Fe₃Pt₁₃ [No. 38], neutral missing Fe atom (next to 3 Fe and 9 Pt), Fe-rich case, periodic cell with 32 atoms by GGA-PBEsol → formation enthalpy 1.65 eV
Ba₄In₂O [No. 11], neutral missing O atom, pure-element reservoirs, 28-atom supercell by MACE-MPA-0 (machine-learned potential) → formation enthalpy 5.47 eV
In₉Sn₂Bi [No. 123], neutral C in an interstitial position, pure-element reservoirs, 24-atom supercell by GGA-PBEsol → formation enthalpy 3.11 eV
LuRhSn [No. 157], neutral missing Lu atom, pure-element reservoirs, 27-atom supercell by BEEF-vdW (remark: doubtful: it includes the strain energy of another functional's geometry) → formation enthalpy 3.00 eV
MgGaAlO₄ [No. 12], neutral missing Ga atom, pure-element reservoirs, 42-atom supercell by r²SCAN+D3(BJ) (remark: doubtful: it includes the strain energy of another functional's geometry) → formation enthalpy 9.12 eV
Rb₂As₃ [No. 69], neutral missing Rb atom (10-fold site), As-rich case, periodic cell with 30 atoms by GGA-PBEsol → formation enthalpy 1.05 eV
MgScCu₂Ga₂ [No. 164], neutral antisite Mg on the Cu sublattice, pure-element reservoirs, 36-atom supercell by HSE (remark: doubtful: it includes the strain energy of another functional's geometry) → formation enthalpy 0.67 eV
AuCu₅Sn₄Bi₂ [No. 156], neutral missing Bi atom (next to 6 Cu), pure-element reservoirs, 36-atom supercell by MACE-MPA-0 (machine-learned potential) → formation enthalpy 1.29 eV